First-principles data

| Compound | Case | Functional | Remark | Mg 2p3/2 BE shift from the substrate signal [eV] |
|---|---|---|---|---|
| MgO(111) (hydroxylated, bridging OH: 13.1 nm⁻²) | surface Mg atom (bonded to 5 O, and to O of the adsorbate; 1.1 Å below the adsorbate-free surface's top heavy atom; one of 3 alike) beside the adsorbed product of the step OH* + MeSO3H → O3SMe* + H2O, 1.09 nm⁻² coverage | HSE06 ΔSCF on r2SCAN+rVV10 geometries | its lab check passed, but had no case like this; the product may have lower forms | 0.30 |